First-principles data

Formula	Case	Method	Remark	Result
Mg grain-boundary diffusion in the (10-12)[1-210] symmetric tilt GB of HCP Ru	-	RPBE	the same calculation in r2SCAN missed its lab check	Ea along [1-210], with any defect formation energy included 3.52 eV; Ea along [10-1-1], with any defect formation energy included 3.96 eV
Hf migration in bulk fcc Cu	-	RPBE	the same calculation in r2SCAN missed its lab check	overall diffusion activation energy (migration plus any defect formation) 1.45 eV
interfacial diffusion of O at the W(110)/TiN(111) coincidence interface with N-terminated TiN	coincidence-site match of 14:13 surface cells, θ = 0.8°, TiN strain 0.8%, -2.2%	r2SCAN	this method missed its lab check; an idealized interface	Ea along [-111], with any defect formation energy included 1.85 eV; Ea along [1-12], with any defect formation energy included 1.85 eV; change in diffusion activation energy from bulk to boundary (direction of lowest activation energy) 1.69 eV; ΔQ + E_seg for the direction of lowest activation energy, with ΔQ = Qgb − Q_bulk -1.09 eV
diffusion of chlorine along the Σ3 (112)[1-10] symmetrical tilt grain boundary in face-centered cubic rhodium	-	r2SCAN	this method missed its lab check	Ea along [1-10], with any defect formation energy included 1.42 eV; Ea along [11-1], with any defect formation energy included 2.21 eV
Si diffusion along the Σ5 (001) twist grain boundary in fcc Al	-	r2SCAN	this method missed its lab check	Ea along [310], with any defect formation energy included 0.90 eV; Ea along [-130], with any defect formation energy included 0.84 eV; change in diffusion activation energy from bulk to boundary (direction of lowest activation energy) -0.51 eV; ΔQ + E_seg for the direction of lowest activation energy, with ΔQ = Qgb − Q_bulk -0.78 eV
Al diffusion along the coincidence interface of Mo(110) with Ta-terminated WC-type TaN(0001)	coincidence-site match of 15:14 surface cells, θ = 0.4°, TaN strain 1.4%, -0.7%	r2SCAN	this method missed its lab check; an idealized interface	Ea along [-111], with any defect formation energy included 4.72 eV; Ea along [1-12], with any defect formation energy included 4.38 eV; change in diffusion activation energy from bulk to boundary (direction of lowest activation energy) -0.07 eV; ΔQ + E_seg for the direction of lowest activation energy, with ΔQ = Qgb − Q_bulk -0.25 eV
Nb diffusion along the Σ7 (321)[-111] symmetric tilt grain boundary in bcc Mo	-	r2SCAN	this method missed its lab check	Ea along [-111], with any defect formation energy included 3.14 eV; Ea along [1-45], with any defect formation energy included 3.73 eV
C diffusion along the coincidence interface of Mo(110) with two sheets of graphene	matched at 16:22 surface cells, rotated by 6.2°, graphene strained by -0.1% and -2.6%	rev-vdW-DF2	the same calculation in r2SCAN missed its lab check; an idealized interface; some host atoms leave their sites in the lowest form	Ea along [-111], with any defect formation energy included 1.84 eV; Ea along [1-12], with any defect formation energy included 1.84 eV; change in diffusion activation energy from bulk to boundary (direction of lowest activation energy) 0.58 eV; ΔQ + E_seg for the direction of lowest activation energy, with ΔQ = Qgb − Q_bulk -1.18 eV
Cu migration in bulk fcc Ir	-	r2SCAN	this method missed its lab check	overall diffusion activation energy (migration plus any defect formation) 4.02 eV
Ru diffusion along the coincidence interface of Cu(111) with Ta-terminated WC-type TaN(0001)	coincidence-site match of 4:3 surface cells, θ = 30°, TaN strain -0.6%, -0.6%	PBEsol	the same calculation in r2SCAN missed its lab check; an idealized interface; may depend on the cell's width	Ea along [-101], with any defect formation energy included 1.89 eV; Ea along [1-21], with any defect formation energy included 1.89 eV; change in diffusion activation energy from bulk to boundary (direction of lowest activation energy) -0.68 eV; ΔQ + E_seg for the direction of lowest activation energy, with ΔQ = Qgb − Q_bulk -1.70 eV
Au diffusion along the coincidence interface of Cu(111) with Si-terminated 3C-SiC(111)	coincidence-site match of 13:9 surface cells, θ = 13.9°, SiC strain -1.4%, -1.4%	PBEsol	the same calculation in r2SCAN missed its lab check; an idealized interface	Ea along [-101], with any defect formation energy included 1.94 eV; Ea along [1-21], with any defect formation energy included 1.94 eV; change in diffusion activation energy from bulk to boundary (direction of lowest activation energy) 0.01 eV; ΔQ + E_seg for the direction of lowest activation energy, with ΔQ = Qgb − Q_bulk -0.32 eV